DFT results

Task: estimate the r²SCAN result for Ca2FeAuN (space group P4/mmm).
Answer: average Bader charge of Ca 1.39 e, average Bader charge of Fe 0.34 e, average Bader charge of Au -1.43 e and average Bader charge of N -1.69 e